Calculated properties

At the DFT-HSE06 level, the (001) surface plane of triclinic SrCaCo(PO4)2 (P-1) (Co-terminated, with O beneath, from the bulk band edges) shows an ionization energy of 6.1 eV.
According to DFT-HSE06, the (10-10) surface plane of trigonal PdAs2O6 (P-31m) (terminated by 2 O, with As beneath, from the bulk band edges) has an ionization energy of 10.5 eV.